DFT results

C30H32N2O2S2Si2 [P-1] | r2SCAN+rVV10 | compression modulus: 11 GPa
MnCoIrSi [F-43m, cubic] | DFT (r2SCAN) | compression modulus: 241 GPa
NiPt₄Au [P4/mmm, tetragonal] | DFT (r2SCAN) | compression modulus: 235 GPa
C₁₂H₃₂N₂O₂₀P₄Sn₆ [P-1, triclinic] | r2SCAN+rVV10 | compression modulus: 25 GPa
Mo2CrPd8 [C2/m] | DFT (r2SCAN) | compression modulus: 192 GPa
CaLa₃Ru [Pm-3m, cubic] | DFT (r2SCAN) | compression modulus: 39 GPa
C₁₆H₁₄BN₆Tl [P2₁, monoclinic] | r2SCAN+rVV10 | compression modulus: 13 GPa
La₂Pt₃Ga₂ [Cmcm, orthorhombic] | DFT (r2SCAN) | compression modulus: 105 GPa
La₂Ni₂Al [Immm, orthorhombic] | DFT (r2SCAN) | compression modulus: 73 GPa
MoMnRhSi [F-43m] | DFT (r2SCAN) | compression modulus: 214 GPa
LaRh₅Sb₂ [Immm, orthorhombic] | DFT (r2SCAN) | compression modulus: 156 GPa
Ta₅VMo₄ [P4/mmm, tetragonal] | DFT (r2SCAN) | compression modulus: 210 GPa
BiFeCr₂O₈ [C2/m, monoclinic] | r2SCAN+U | compression modulus: 191 GPa
Ti₄Ru₃Ir [Pmmm, orthorhombic] | DFT (r2SCAN) | compression modulus: 235 GPa
Zr2Rh3Au [P-3m1] | DFT (r2SCAN) | compression modulus: 194 GPa
C₂₂H₄₄N₂O₄ [P-1, triclinic] | r2SCAN+rVV10 | compression modulus: 15 GPa
TiIr2Zn [Fm-3m] | DFT (r2SCAN) | compression modulus: 250 GPa
Ca2MnPd4Ge3 [P-4m2] | DFT (r2SCAN) | compression modulus: 98 GPa
Zr₃Cu₄P₂ [P-62m, hexagonal] | DFT (r2SCAN) | compression modulus: 159 GPa
Pb₂Cd₃(SeO₃)₄I₂ [P2/c, monoclinic] | DFT (r2SCAN) | compression modulus: 30 GPa
C₁₃H₁₆N₂O₂S [P-1, triclinic] | r2SCAN+rVV10 | compression modulus: 14 GPa
La6Ir3O [Cmc21] | DFT (r2SCAN) | compression modulus: 64 GPa
Hf2V2C3 [C2/m] | DFT (r2SCAN) | compression modulus: 215 GPa
Mg₅Pd₆Au [Immm, orthorhombic] | DFT (r2SCAN) | compression modulus: 116 GPa